Computed values

r2SCAN run on La2SiGeO7 (Cm) finished: average of the 6 shortest interatomic distances from the La site = 2.425 Å
PBE run on NaLaSn2O6 (C2/m) finished: average of the 6 shortest interatomic distances from the La site = 2.440 Å